diamond-cubic Ge (space group Fd-3m), substitutional Ir impurity, q = -1
functional: GGA-PBEsol
remark: rough, as its electronic state depends on the k-points
nearest-neighbor Ir–Ge distance (4 Ge atoms): 2.35 Å